Computed values

An O atom (bonded to 1 Ga and 3 Zn; to 1 Ga and 2 Zn without the defect; 3.22 Å from the defect) at an O vacancy (charge 0; the missing O was bonded to 1 In, 2 Ga and 1 Zn; nearest metals Zn at 1.7 Å, Ga at 1.8 Å, Ga at 1.9 Å, In at 2.5 Å and Zn at 3.7 Å) in low-density amorphous structure of InGaZnO₄ at 5.24 grams per cubic centimetre was studied in r²SCAN (remark: not checked against measurements; a learned potential made the glass; with the core hole its sign may differ), where its O 1s BE shift (initial state only) vs. mean O BE of the defect-free film equals 0.41 eV and its initial-state ΔBE(O 1s) vs. the same atom without the defect equals 0.49 eV.